First-principles data

Q: What does r2SCAN+rVV10 give for an O atom (bonded to 2 O, and to Ir of the surface) of intact adsorbed O3 on adsorbate-free Ir (111) facet (surface coverage 0.98 nm⁻²) (remark: at best metastable, as a reacted form is lower)?
A: The bond distance R(O–O) is 1.45 angstrom, the interatomic distance of the O-Ir bond (adsorbate to substrate) is 2.32 angstrom and the z − z(top heavy atom of the adsorbate-free surface) is 2.1 angstrom.

Q: What does r2SCAN give for oxygen vacancy near the a-Al2O3/a-InGa3Zn2O8 interface (a-Al2O3 side, 3.2 Å from interface 1, site with 4 Al nearest neighbors, Fermi level at the valence band maximum of a-InGa3Zn2O8, O2 molecule reference) (remark: one site in one model; not checked against measurements)?
A: The formation energy of the +1 charge state is 3.83 eV and the formation energy of the 0 charge state is 6.93 eV.

Q: What does PBE0-D3(BJ)//ωB97X-D3(BJ) give for gaseous Fe(C4H6)(CO)3 (name: (butadiene)tricarbonyliron) (remark: not checked against measurements; the double hybrid and the other functionals disagree)?
A: The EA (adiabatic, to the rearranged anion) is 0.95 eV and the E(neutral) − E(anion) at the rearranged anion geometry is 2.69 eV.

Q: What does HSE06 give for O vacancy with 2 added H atoms near the amorphous Al2O3/amorphous InGaZnO4 interface (6.6 angstroms inside the InGaZnO4 (amorphous) from interface 2) (remark: one site in one model; a lower structure may be missing; the passivant doesn't stay bonded at the defect; a nearby site is lower; a lower state of another sort isn't counted; an unsure charge correction; includes a wider rearrangement of the stack; not checked against measurements)?
A: The binding energy of 2 H atoms relative to separate interstitials 4.7 Å into amorphous InGaZnO4 (positive if bound), Fermi level at the amorphous InGaZnO4 valence-band edge is -0.82 eV and the binding energy (positive if bound) relative to 2 separate atoms of interstitial H 4.7 Å into the amorphous InGaZnO4, Fermi level at mid-gap of amorphous InGaZnO4 is -0.82 eV.

Task: estimate the r2SCAN+rVV10 result for an inhibitor layer of 1,3-dimethylimidazol-2-ylidene (bound by IMe + H* → C5H9N2*) on methylated amorphous SiO2 with 2.8 × 10¹⁴ Si-CH3/cm² and 1.4 × 10¹⁴ OH/cm² (SiOCH model) (in-plane cell area 1.45 nm²) (remark: this method missed its lab check on layers' densities and losses; one more molecule would fit; one patch of a glass that a learned potential made; the slab may have a lower form; this layer may not form).
Answer: saturation coverage θ_sat (filled until no sites remain or further molecules gain over 0.7 eV less than the first) 0.7 molecules per nm²

Q: What does r2SCAN on HSE06 geometries give for C at an interstitial site paired with C at an interstitial site (C_i–C_i) in diamond cubic Si (charge -1, spin 1/2, about Cs symmetry, nucleus: Si with 4 Si at 2.32 to 2.36 Å, 3.14 Å from the atom with the most spin, mean of 2 alike)?
A: The atomic spin population (Voronoi partitioning) is 0.036 electrons.

Q: What does r2SCAN+rVV10//rev-vdW-DF2 give for the SiCl3I adsorbate on the Si termination of HfSi(210) (axis convention b < c < a) (remark: the same calculation in rev-vdW-DF2 missed its lab check on binding energies; an adsorbate has partly split)?
A: The harmonic Gibbs free energy of adsorption at 10 Pa and 200 °C is -0.80 eV, the harmonic Gibbs free energy of adsorption at 10 Pa and 300 °C is -0.55 eV and the harmonic Gibbs free energy of adsorption at 10 Pa and 400 °C is -0.30 eV.

Task: estimate the r2SCAN+rVV10 result for free-standing Al2O3(001) (θ parent phase, C2/m, thickness of 6 cation layers) (2 HCl adsorbed per side per 34 Å², (2×1) surface unit cell, indices of the 11.8 × 2.9 × 5.6 Å bulk cell) (remark: not checked against measurements; sensitive to the arrangement of H).
Answer: absolute difference in E_vac between the top and bottom surfaces 0.00 eV and shift in bulk-based ionization potential from the bare-slab value (averaged over both surfaces) 0.13 eV

Q: What does transition-state theory on r2SCAN+rVV10 give for the reaction O-Si(OEt)3* + H2O → O-Si(OH)(OEt)2* + EtOH (co-reactant's ligand exchange; following O-H* + Si(OEt)4 → O-Si(OEt)3* + EtOH; the grafted Si is bonded to one O of the surface) on amorphous InGaZnO4 with 6.9 OH groups per square nanometer (in-plane supercell area 1.16 nm²) (remark: this method missed its lab check on barriers; one patch of a glass that a learned potential made; the barrier may be largely the molecule's release from another site)?
A: The base-10 logarithm of the rate constant (s⁻¹) at 400 °C, with the adsorbed state as the initial state is 2.4.

Task: estimate the B2GP-PLYP-D3(BJ)//ωB97X-D3(BJ) result for the gas-phase dissociation Y(vinyl)Cl2 → Y(vinyl)Cl + Cl (remark: not checked against measurements).
Answer: energy required to break the bond at T = 0 K 5.35 eV

Q: What does transition-state theory on rev-vdW-DF2//r2SCAN+rVV10 give for the reaction [C6H5N]H* + HfCp2Cl2 → [C6H5N]Hf(C5H5)2Cl* + HCl (HfCp2Cl2 = dichlorobis(cyclopentadienyl)hafnium) at a full inhibitor layer of aniline (bound by aniline → C6H6N* + ½ H2; 2.0 per nm²) on bare (110) face of tungsten (1.48 nm² supercell, gas pressure 10 Pa) (remark: not checked against measurements; from a constrained structure, not a true saddle; with estimated vibrations)?
A: The log10(net TOF / s⁻¹) at 150 °C, without competing reactions is -3.2, the log10(net TOF / s⁻¹) at 250 °C, without competing reactions is -3.0 and the log10(net TOF / s⁻¹) at 350 °C, without competing reactions is -2.8.

Task: estimate the rev-vdW-DF2//r2SCAN+rVV10 result for MoO2Cl2 adsorbed on a full inhibitor layer of trimethoxy(phenyl)silane (bound by SiPh(OMe)3 → SiC8H11O2* + CH3O*; 1.1 per nm²), less one molecule per cell, on pristine TiN(100) (in-plane cell area 1.78 nm²) (remark: not checked against measurements).
Answer: energy change on adsorption of the intact molecule (negative if bound) -4.40 eV

Q: What does ωB97M-V//PBE0-D3(BJ) give for the gas-phase reaction V(iPr)4 → VH(iPr)3 + propene (remark: not checked against measurements)?
A: The enthalpy of reaction at 298 K is 109.7 kJ mol⁻¹, the ΔG_rxn at 298 K and 1 bar is 59 kJ mol⁻¹, the ΔG_rxn at 500 K and 1 bar is 23 kJ mol⁻¹ and the ΔG_rxn at 700 K and 1 bar is -14 kJ mol⁻¹.

Q: What does harmonic transition-state theory on r2SCAN+rVV10//rev-vdW-DF2 give for HF* → F* + H* on Si-terminated Mo3Si(110) (remark: the same calculation in rev-vdW-DF2 missed its lab check on barriers)?
A: The log10(kf/s⁻¹) at 200 °C is 8.7, the log10(kf/s⁻¹) at 300 °C is 9.2, the log10(kf/s⁻¹) at 400 °C is 9.6, the log₁₀(k_−1/s⁻¹), reverse step, per site with θ = 1 for each reacting adsorbate, T = 300 °C is 0.8 and the log10 of the reactive sticking coefficient at 300 °C is -2.3.

Q: What does PBEsol give for Al on Mo's site in Mo (Im-3m) (remark: this method missed its lab check)?
A: The relaxation volume ΔV_rel is -1.3 Å^3, the formation energy sensitivity to equibiaxial tensile strain in the (110) plane, ∂E_form/∂ε is 24 meV/% and the strain coefficient of the formation energy for uniaxial stress along [100], tension positive is 11 meV/%.

Task: estimate the HSE06 ΔSCF on r2SCAN+rVV10 geometries result for a C atom (in C3H9HfO3; bonded to 3 H and O; one of 3 alike) of the adsorbed product of the step O-H* + Hf(OMe)4 → O-Hf(OMe)3* + MeOH on hydroxylated monoclinic HfO2(-111), with 2.3 terminal OH and 2.3 bridging OH per nm² (coverage 0.76 per nm²) (remark: not checked against measurements; the product may have lower forms).
Answer: C 1s core-electron binding energy shift (ΔCEBE) from C bonded to 3 H and O in an isolated Hf(OMe)4 molecule 0.01 eV